Within r2SCAN meta-GGA, 119Sn Mössbauer spectroscopy of Cl6SnU (P-31c) is found to have a Sn isomer shift relative to CaSnO3 or SnO2 of 4.34 mm/s, an electric quadrupole splitting at the tin nucleus of 0.04 mm/s, an electric field gradient Vzz at Sn of -0.43 ×10²¹ V/m² and an EFG asymmetry parameter η at the Sn site of 0.00. 119Sn Mössbauer spectroscopy of CeRuSn (C2/m) was studied in r2SCAN meta-GGA, where its Sn isomer shift relative to CaSnO3 or SnO2 equals 1.80 mm/s, its electric quadrupole splitting at the tin nucleus equals 1.43 mm/s, its electric field gradient Vzz at Sn equals -15.4 ×10²¹ V/m² and its EFG asymmetry parameter η at the Sn site equals 0.87. 119Sn Mössbauer spectroscopy of O4SeSn (Ima2) was studied in r2SCAN meta-GGA, where its Sn isomer shift relative to CaSnO3 or SnO2 equals 0.04 mm/s, its electric quadrupole splitting at the tin nucleus equals 0.51 mm/s, its electric field gradient Vzz at Sn equals -5.67 ×10²¹ V/m² and its EFG asymmetry parameter η at the Sn site equals 0.76. Within r2SCAN meta-GGA, 119Sn Mössbauer spectroscopy of Ba2Ga4Pd3Sn (P-4m2) is found to have a Sn isomer shift relative to CaSnO3 or SnO2 of 1.96 mm/s, an electric quadrupole splitting at the tin nucleus of 1.04 mm/s, an electric field gradient Vzz at Sn of -12.5 ×10²¹ V/m² and an EFG asymmetry parameter η at the Sn site of 0.00. Within r2SCAN+rVV10, 119Sn Mössbauer spectroscopy of Cs2MnSnTe4 (Fddd) is found to have a Sn isomer shift relative to CaSnO3 or SnO2 of 1.75 mm/s, an electric quadrupole splitting at the tin nucleus of 0.03 mm/s, an electric field gradient Vzz at Sn of -0.30 ×10²¹ V/m² and an EFG asymmetry parameter η at the Sn site of 0.70. 119Sn Mössbauer spectroscopy of AgInSnZr (Pmmm) was studied in r2SCAN meta-GGA, where its Sn isomer shift relative to CaSnO3 or SnO2 equals 1.96 mm/s, its electric quadrupole splitting at the tin nucleus equals -1.85 mm/s, its electric field gradient Vzz at Sn equals 22.0 ×10²¹ V/m² and its EFG asymmetry parameter η at the Sn site equals 0.28. 119Sn Mössbauer spectroscopy of Cu4InMn2Sn (R-3m) was studied in r2SCAN meta-GGA, where its Sn isomer shift relative to CaSnO3 or SnO2 equals 1.44 mm/s, its electric quadrupole splitting at the tin nucleus equals -0.02 mm/s, its electric field gradient Vzz at Sn equals 0.20 ×10²¹ V/m² and its EFG asymmetry parameter η at the Sn site equals 0.00. 119Sn Mössbauer spectroscopy of Ca5Sb6Sn2 (Pbam) was studied in r2SCAN+rVV10, where its Sn isomer shift relative to CaSnO3 or SnO2 equals 1.87 mm/s, its electric quadrupole splitting at the tin nucleus equals 0.09 mm/s, its electric field gradient Vzz at Sn equals -1.04 ×10²¹ V/m² and its EFG asymmetry parameter η at the Sn site equals 0.76. 119Sn Mössbauer spectroscopy of Sr2Sn(Se4)(OH)6·6H2O (P-1) was studied in r2SCAN+rVV10, where its Sn isomer shift relative to CaSnO3 or SnO2 equals 0.06 mm/s, its electric quadrupole splitting at the tin nucleus equals 0.29 mm/s, its electric field gradient Vzz at Sn equals -3.19 ×10²¹ V/m² and its EFG asymmetry parameter η at the Sn site equals 0.75. Within r2SCAN+rVV10, the 119Sn Mössbauer spectrum of Tl4SnSe4 (P21/c) is found to have a Sn isomer shift relative to CaSnO3 or SnO2 of 1.57 mm/s, an electric quadrupole splitting at the tin nucleus of 0.13 mm/s, an electric field gradient Vzz at Sn of -1.36 ×10²¹ V/m² and an EFG asymmetry parameter η at the Sn site of 0.83. Within r2SCAN meta-GGA, the 119Sn Mössbauer spectrum of SnGeO4 (Cmmm) is found to have a Sn isomer shift relative to CaSnO3 or SnO2 of 0.03 mm/s, an electric quadrupole splitting at the tin nucleus of 0.25 mm/s, an electric field gradient Vzz at Sn of -2.91 ×10²¹ V/m² and an EFG asymmetry parameter η at the Sn site of 0.51. 119Sn Mössbauer spectroscopy of Ba4Br2SnTe (P2/m) was studied in r2SCAN+rVV10, where its Sn isomer shift relative to CaSnO3 or SnO2 equals 1.98 mm/s, its electric quadrupole splitting at the tin nucleus equals -0.33 mm/s, its electric field gradient Vzz at Sn equals 3.82 ×10²¹ V/m² and its EFG asymmetry parameter η at the Sn site equals 0.57. Within r2SCAN meta-GGA, 119Sn Mössbauer spectroscopy of La3NiPt2Sn2Zn (Amm2) is found to have a Sn isomer shift relative to CaSnO3 or SnO2 of 1.85 mm/s, an electric quadrupole splitting at the tin nucleus of -1.00 mm/s, an electric field gradient Vzz at Sn of 10.8 ×10²¹ V/m² and an EFG asymmetry parameter η at the Sn site of 0.89. 119Sn Mössbauer spectroscopy of GaS5SnSr2 (Cmc2_1) was studied in r2SCAN meta-GGA, where its Sn isomer shift relative to CaSnO3 or SnO2 equals 2.67 mm/s, its electric quadrupole splitting at the tin nucleus equals 0.44 mm/s, its electric field gradient Vzz at Sn equals -5.16 ×10²¹ V/m² and its EFG asymmetry parameter η at the Sn site equals 0.39. The 119Sn Mössbauer spectrum of YAuSnSe3 (Pnma) was studied in r2SCAN+rVV10, where its Sn isomer shift relative to CaSnO3 or SnO2 equals 3.18 mm/s, its electric quadrupole splitting at the tin nucleus equals -1.09 mm/s, its electric field gradient Vzz at Sn equals 12.3 ×10²¹ V/m² and its EFG asymmetry parameter η at the Sn site equals 0.63. 119Sn Mössbauer spectroscopy of Co4Sc5Sn (P4/mmm) was studied in r2SCAN meta-GGA, where its Sn isomer shift relative to CaSnO3 or SnO2 equals 1.88 mm/s, its electric quadrupole splitting at the tin nucleus equals 0.96 mm/s, its electric field gradient Vzz at Sn equals -11.6 ×10²¹ V/m² and its EFG asymmetry parameter η at the Sn site equals 0.00. The 119Sn Mössbauer spectrum of BiSn2Te3 (Immm) was studied in r2SCAN+rVV10, where its Sn isomer shift relative to CaSnO3 or SnO2 equals 3.40 mm/s, its electric quadrupole splitting at the tin nucleus equals -0.22 mm/s, its electric field gradient Vzz at Sn equals 2.60 ×10²¹ V/m² and its EFG asymmetry parameter η at the Sn site equals 0.04. 119Sn Mössbauer spectroscopy of Ba2Rb4Sb4Sn (Cc) was studied in r2SCAN+rVV10, where its Sn isomer shift relative to CaSnO3 or SnO2 equals 1.81 mm/s, its electric quadrupole splitting at the tin nucleus equals 0.28 mm/s, its electric field gradient Vzz at Sn equals -3.05 ×10²¹ V/m² and its EFG asymmetry parameter η at the Sn site equals 0.87. Within r2SCAN meta-GGA, 119Sn Mössbauer spectroscopy of Au2SnSr3 (P4/mmm) is found to have a Sn isomer shift relative to CaSnO3 or SnO2 of 2.25 mm/s, an electric quadrupole splitting at the tin nucleus of 1.50 mm/s, an electric field gradient Vzz at Sn of -18.1 ×10²¹ V/m² and an EFG asymmetry parameter η at the Sn site of 0.00. Within r2SCAN meta-GGA, 119Sn Mössbauer spectroscopy of CrO6SbSn (P-31c) is found to have a Sn isomer shift relative to CaSnO3 or SnO2 of 0.04 mm/s, an electric quadrupole splitting at the tin nucleus of 0.06 mm/s, an electric field gradient Vzz at Sn of -0.71 ×10²¹ V/m² and an EFG asymmetry parameter η at the Sn site of 0.00. Within r2SCAN meta-GGA, 119Sn Mössbauer spectroscopy of Ca2Cu2Sn (C2/c) is found to have a Sn isomer shift relative to CaSnO3 or SnO2 of 1.68 mm/s, an electric quadrupole splitting at the tin nucleus of 0.09 mm/s, an electric field gradient Vzz at Sn of -1.08 ×10²¹ V/m² and an EFG asymmetry parameter η at the Sn site of 0.28. Within r2SCAN meta-GGA, 119Sn Mössbauer spectroscopy of InMg14Sn (P4/mmm) is found to have a Sn isomer shift relative to CaSnO3 or SnO2 of 2.13 mm/s. Within r2SCAN meta-GGA, 119Sn Mössbauer spectroscopy of Ga2In2Sn (C2/m) is found to have a Sn isomer shift relative to CaSnO3 or SnO2 of 2.39 mm/s, an electric quadrupole splitting at the tin nucleus of 0.64 mm/s, an electric field gradient Vzz at Sn of -7.54 ×10²¹ V/m² and an EFG asymmetry parameter η at the Sn site of 0.33. The 119Sn Mössbauer spectrum of La2Co2Sn (Cmmm) was studied in r2SCAN meta-GGA, where its Sn isomer shift relative to CaSnO3 or SnO2 equals 1.98 mm/s, its electric quadrupole splitting at the tin nucleus equals -0.87 mm/s, its electric field gradient Vzz at Sn equals 10.3 ×10²¹ V/m² and its EFG asymmetry parameter η at the Sn site equals 0.35. The 119Sn Mössbauer spectrum of Nb5Ru6Sn (Immm) was studied in r2SCAN meta-GGA, where its Sn isomer shift relative to CaSnO3 or SnO2 equals 1.27 mm/s, its electric quadrupole splitting at the tin nucleus equals 0.39 mm/s, its electric field gradient Vzz at Sn equals -4.69 ×10²¹ V/m² and its EFG asymmetry parameter η at the Sn site equals 0.25. Within r2SCAN meta-GGA, 119Sn Mössbauer spectroscopy of CaHgSn (P6_3mc) is found to have a Sn isomer shift relative to CaSnO3 or SnO2 of 1.95 mm/s, an electric quadrupole splitting at the tin nucleus of -0.29 mm/s, an electric field gradient Vzz at Sn of 3.52 ×10²¹ V/m² and an EFG asymmetry parameter η at the Sn site of 0.00. Within r2SCAN meta-GGA, 119Sn Mössbauer spectroscopy of AlHf4Sn (I422) is found to have a Sn isomer shift relative to CaSnO3 or SnO2 of 1.60 mm/s, an electric quadrupole splitting at the tin nucleus of -0.71 mm/s, an electric field gradient Vzz at Sn of 8.60 ×10²¹ V/m² and an EFG asymmetry parameter η at the Sn site of 0.00. 119Sn Mössbauer spectroscopy of Pd6SbSn (P4/mmm) was studied in r2SCAN meta-GGA, where its Sn isomer shift relative to CaSnO3 or SnO2 equals 1.69 mm/s, its electric quadrupole splitting at the tin nucleus equals 0.11 mm/s, its electric field gradient Vzz at Sn equals -1.29 ×10²¹ V/m² and its EFG asymmetry parameter η at the Sn site equals 0.00. 119Sn Mössbauer spectroscopy of ordered CdSn0.5Si0.5As2 (I-42m) was studied in r2SCAN+rVV10, where its Sn isomer shift relative to CaSnO3 or SnO2 equals 1.88 mm/s, its electric quadrupole splitting at the tin nucleus equals -0.35 mm/s, its electric field gradient Vzz at Sn equals 4.23 ×10²¹ V/m² and its EFG asymmetry parameter η at the Sn site equals 0.00. Within r2SCAN+rVV10, 119Sn Mössbauer spectroscopy of K2SnTe4Zn (I-42m) is found to have a Sn isomer shift relative to CaSnO3 or SnO2 of 1.84 mm/s, an electric quadrupole splitting at the tin nucleus of 0.14 mm/s, an electric field gradient Vzz at Sn of -1.71 ×10²¹ V/m² and an EFG asymmetry parameter η at the Sn site of 0.00. Within r2SCAN+rVV10, 119Sn Mössbauer spectroscopy of S4SnY2 (C2/m) is found to have a Sn isomer shift relative to CaSnO3 or SnO2 of 4.07 mm/s, an electric quadrupole splitting at the tin nucleus of 0.39 mm/s, an electric field gradient Vzz at Sn of -4.74 ×10²¹ V/m² and an EFG asymmetry parameter η at the Sn site of 0.04. 119Sn Mössbauer spectroscopy of CsKO3Sn (Cmcm) was studied in r2SCAN meta-GGA, where its Sn isomer shift relative to CaSnO3 or SnO2 equals 0.46 mm/s, its electric quadrupole splitting at the tin nucleus equals -0.60 mm/s, its electric field gradient Vzz at Sn equals 6.62 ×10²¹ V/m² and its EFG asymmetry parameter η at the Sn site equals 0.76.